Simulation summary

amorphous In-Ga-Zn oxide (In:Ga:Zn = 4:2:3), Ga atom (with a share of the trapped electrons; neighbours O at 1.87, 1.94, 1.97 and 2.32 Å; nearest metal In at 2.78 Å; 1.45 Å from the defect) at an O vacancy (charge 0; the missing O was bonded to 2 In and 1 Ga; nearest metals Ga at 1.4 Å, In at 1.8 Å, In at 2.3 Å, Zn at 2.7 Å and Zn at 3.4 Å) by LAK on r²SCAN geometries (remark: such values missed their lab check; a learned potential made the glass; the sign means little, as η is near 1) -> gallium-71 quadrupolar coupling C_Q -12.2 MHz, asymmetry ηQ of the quadrupole coupling tensor 0.90
a-In–Ga–Zn–O with cation ratio In:Ga:Zn = 2:3:1, Ga atom (bonded to 4 O; to 5 O without the defect; 2.30 Å from the defect) at an O vacancy (charge 0; the missing O was bonded to 1 In and 3 Ga; nearest metals In at 1.8 Å, Ga at 2.0 Å, Ga at 2.3 Å, Ga at 2.3 Å and Zn at 3.5 Å) by r2SCAN (remark: such values missed their lab check; a learned potential made the glass) -> gallium-71 quadrupolar coupling C_Q 18.3 MHz, asymmetry ηQ of the quadrupole coupling tensor 0.19
a-In–Ga–Zn–O with cation ratio In:Ga:Zn = 1:3:2, Ga atom (bonded to 4 O; 3.16 Å from the defect) at an O vacancy (charge +2; the missing O was bonded to 2 Ga and 1 Zn; nearest metals Ga at 2.3 Å, Zn at 2.7 Å, Ga at 3.2 Å, Ga at 3.4 Å and Zn at 3.5 Å) by LAK on r²SCAN geometries (remark: such values missed their lab check; a learned potential made the glass) -> gallium-71 quadrupolar coupling C_Q 31.4 MHz
a-In–Ga–Zn–O with cation ratio In:Ga:Zn = 2:1:1, Ga atom (bonded to 4 O; 3.74 Å from the defect) at an O vacancy (charge 0; the missing O was bonded to 1 Ga and 2 Zn; nearest metals Ga at 1.6 Å, Zn at 1.6 Å, Zn at 2.8 Å, Zn at 3.0 Å and Zn at 3.3 Å) by r2SCAN (remark: such values missed their lab check; a learned potential made the glass) -> gallium-71 quadrupolar coupling C_Q -7.4 MHz, asymmetry ηQ of the quadrupole coupling tensor 0.58
non-crystalline InGaZnO4 formed by cooling at 270 kelvin per picosecond, Ga atom (bonded to 4 O; 2.67 Å from the defect) at interstitial H (charge +1; as a hydroxyl; nearest metals Ga at 2.3 Å, In at 2.5 Å, Ga at 2.5 Å, Zn at 2.6 Å and Ga at 2.7 Å) by HSE06 on r²SCAN geometries (remark: such values missed their lab check; a learned potential made the glass) -> gallium-71 quadrupolar coupling C_Q 18.5 MHz
amorphous In-Ga-Zn oxide (In:Ga:Zn = 1:2:1), Ga atom (with a share of the trapped electrons; neighbours O at 1.85, 1.88 and 1.95 Å; nearest metal In at 2.53 Å; 1.6 Å from the defect) at an O vacancy holding one H (charge -1; as H on metal; the missing O was bonded to 1 In, 2 Ga and 1 Zn; nearest metals Ga at 1.6 Å, In at 1.8 Å, Ga at 2.1 Å, Zn at 2.6 Å and Zn at 3.6 Å) by LAK on r²SCAN geometries (remark: such values missed their lab check; a learned potential made the glass; metals trap two of the electrons, and in HSE06 such forms are almost never as stable as charge +1; the sign means little, as η is near 1) -> gallium-71 quadrupolar coupling C_Q -24.8 MHz, asymmetry ηQ of the quadrupole coupling tensor 0.96
a-In–Ga–Zn–O with cation ratio In:Ga:Zn = 10:1:1, Ga atom (bonded to 4 O; 3.80 Å from the defect) at an O vacancy (charge 0; the missing O was bonded to 3 In; nearest metals In at 1.4 Å, In at 2.1 Å, In at 2.2 Å, In at 3.2 Å and In at 3.6 Å) by LAK on r²SCAN geometries (remark: such values missed their lab check; a learned potential made the glass) -> gallium-71 quadrupolar coupling C_Q 13.5 MHz
amorphous Ga2O3, Ga atom (bonded to 4 O at 1.80 to 1.91 Å), defect-free, quenched sample 2 by r2SCAN (remark: such values missed their lab check; a learned potential made the glass) -> gallium-71 quadrupolar coupling C_Q -26.0 MHz, asymmetry ηQ of the quadrupole coupling tensor 0.42